First-principles data

Compound	Symmetry	System	Theory	Largest atomic spin magnetic moment [μB]
(110)-oriented orthorhombic NaCoF3 surface	#63	11.4 Å thin film	r2SCAN+rVV10	2.692